Simulation summary

Calculations on an O atom (bonded to 2 In and 2 Ga; 2.65 Å from the defect) at an O vacancy holding two H (charge 0; as two H on metals; the missing O was bonded to 2 In and 2 Ga; nearest metals Ga at 1.8 Å, In at 2.1 Å, Ga at 2.4 Å, In at 2.5 Å and In at 3.6 Å) in a-InGaZnO4 (cooling rate 270 K/ps) with LAK on r2SCAN geometries (remark: such values missed their lab check; a learned potential made the glass) yield a ¹⁷O quadrupole coupling constant (C_Q) of 4.24 MHz. With HSE06 on r2SCAN geometries, we obtain for an O atom (bonded to 2 Ga and 1 Zn; 3.18 Å from the defect) at an O vacancy holding one H (charge +1; as H on metal; the missing O was bonded to 1 In and 2 Ga; nearest metals Ga at 1.9 Å, In at 2.5 Å, Ga at 2.9 Å, Ga at 2.9 Å and Ga at 3.3 Å) in non-crystalline In–Ga–Zn oxide with [In]:[Ga]:[Zn] = 1:4:1 (remark: such values missed their lab check; a learned potential made the glass) a ¹⁷O quadrupole coupling constant (C_Q) of 6.15 MHz. With r2SCAN, we obtain for an O atom (bonded to 3 In and 1 Zn; 3.48 Å from the defect) at interstitial H (charge +1; as a hydroxyl; nearest metals Zn at 2.5 Å, In at 2.7 Å, Ga at 2.8 Å, Ga at 3.0 Å and In at 3.1 Å) in amorphous In-Ga-Zn oxide (In:Ga:Zn = 3:1:2) (remark: such values missed their lab check; a learned potential made the glass; the structure isn't a minimum in HSE06) a ¹⁷O quadrupole coupling constant (C_Q) of 1.52 MHz and an EFG tensor asymmetry of 0.59. Calculations on an O atom (bonded to 1 In and 2 Ga; 3.32 Å from the defect) at an O vacancy (charge 0; the missing O was bonded to 3 In and 1 Ga; nearest metals In at 1.4 Å, Ga at 2.1 Å, In at 2.3 Å, In at 2.6 Å and Zn at 3.3 Å) in non-crystalline In–Ga–Zn oxide with [In]:[Ga]:[Zn] = 3:2:1 with r2SCAN (remark: such values missed their lab check; a learned potential made the glass; it may ionize in a larger cell) yield a ¹⁷O quadrupole coupling constant (C_Q) of 6.03 MHz and an EFG tensor asymmetry of 0.77. Calculations on an O atom (bonded to 2 In and 1 Ga; 2.66 Å from the defect) at an O vacancy holding one H (charge +1; as H on metal; the missing O was bonded to 1 In and 2 Ga; nearest metals Ga at 1.8 Å, In at 2.1 Å, Ga at 2.8 Å, Ga at 3.2 Å and Ga at 3.2 Å) in amorphous In-Ga-Zn oxide (In:Ga:Zn = 1:3:2) with HSE06 on r2SCAN geometries (remark: such values missed their lab check; a learned potential made the glass) yield a ¹⁷O quadrupole coupling constant (C_Q) of 6.41 MHz. Calculations on an O atom (bonded to 1 In and 3 Zn at 1.96 to 2.10 Å) in amorphous In-Zn mixed oxide with a molar In-to-Zn ratio of 1:3 (undefected host, quenched structure no. 3) with r2SCAN with semicore states (remark: such values missed their lab check; a learned potential made the glass) yield a ¹⁷O quadrupole coupling constant (C_Q) of 1.52 MHz. Calculations on an O atom (bonded to 2 In and 1 Ga at 1.82 to 2.21 Å) in non-crystalline In–Ga–Zn oxide with [In]:[Ga]:[Zn] = 3:1:1 (undefected host, quenched structure no. 4) with HSE06 on r2SCAN geometries (remark: such values missed their lab check; a learned potential made the glass; the sign means little, as η is near 1) yield a ¹⁷O quadrupole coupling constant (C_Q) of -2.95 MHz. With LAK on r2SCAN geometries, we obtain for an O atom (bonded to 2 In and 1 Zn; 3.37 Å from the defect) at an O vacancy holding two H (charge +2; as one H on metal and a hydroxyl; the missing O was bonded to 4 In; nearest metals In at 2.0 Å, In at 2.3 Å, In at 2.4 Å, In at 2.7 Å and In at 3.6 Å) in amorphous In-Ga-Zn oxide (In:Ga:Zn = 2:1:1) (remark: such values missed their lab check; a learned potential made the glass; the sign means little, as η is near 1) a ¹⁷O quadrupole coupling constant (C_Q) of -3.36 MHz.